Simulation summary

[DFT (LDA)] MoSSe, nanosheet (remark: doubtful): ionisation energy = 5.53 eV